ruthenium substituted for silicon at the (114)[1-10] symmetrical tilt grain boundary in C11b-structured WSi2, 0.82 nm² per solute atom by r²SCAN (remark: not checked against measurements) → minimum segregation energy over all sites, relative to a substitutional site in bulk WSi2 (negative if bound) -3.67 eV